## ZnMg3O4 [No. 221]
SevenNet-0 (machine-learned potential) results
alloy formation enthalpy from the Fm-3m parent compounds MgO and ZnO: -7.189 meV per atom

## ZnMgO2 [No. 123]
SevenNet-0 (machine-learned potential) results
alloy formation enthalpy from the Fm-3m parent compounds MgO and ZnO: -11.21 meV per atom

## Zn3MgO4 [No. 221]
DFT-HSE06 results
remark: doubtful: it includes the strain energy of another functional's geometry
alloy formation enthalpy from the Fm-3m parent compounds MgO and ZnO: -3.442 meV per atom